First-principles data

Within r2SCAN+rVV10, La4 P1 Pt1 Se2 (No. 10) is found to have a n(P 3p) per atom summed over filled states of 3.8, a mean energy of the filled phosphorus 3p states measured from the Fermi level of -2.41 eV, a n(Se 4p) per atom summed over filled states of 4.5 and a mean energy of the filled selenium 4p states measured from the Fermi level of -3.95 eV.